Computed values

Task: estimate the B2GP-PLYP-D3(BJ)//ωB97X-D3(BJ) result for the gas-phase dissociative ionization e⁻ + TeMePh → TePh + CH3⁺ + 2 e⁻ (remark: not checked against measurements).
Answer: thermochemical threshold energy at 0 K 11.89 eV

Q: What does CCSD(T)//ωB97X-D3(BJ) give for the gas-phase dissociative electron attachment e⁻ + MoCpMe(CO) → MoMe(CO)⁻ + Cp (remark: not checked against measurements; some of this molecule's thresholds have a large triples correction; a ground state's spin is unsure)?
A: The thermochemical threshold energy at 0 K is 3.09 eV.

Task: estimate the optB88-vdW//rev-vdW-DF2 result for the reaction Ru(cyclo[CCHCHCHCH])(Cp)* → Ru(Cp)* + cyclo[CCHCHCHCH]* on Al/Ru-terminated RuAl(110) (remark: the same calculation in rev-vdW-DF2 missed its lab check; an adsorbate's ring lies on the surface, and has nearly left its metal; the barrier may be too low, as DFT didn't follow the whole path).
Answer: activation barrier from the adsorbed reactant 0.75 eV

Task: estimate the LC-ωPBE + transition-state theory with a kT/h prefactor result for an In dangling bond (backed by two As and one O) near the interface of HfO2 on In-terminated InAs(001) (0.3 Å into the InAs from interface 1, the upper cation-terminated (001) face of InAs against HfO2, total charge 0, reaction: among the atoms of In• + HF, a step that breaks As-In and F-H and forms As-H) (remark: one path at one site in one model; a more direct path may be much lower; not checked against measurements).
Answer: log10 of the zero-point-corrected reverse rate per second (at 125 °C) 1.5 and log10 of the zero-point-corrected reverse rate per second (at 400 °C) 6.4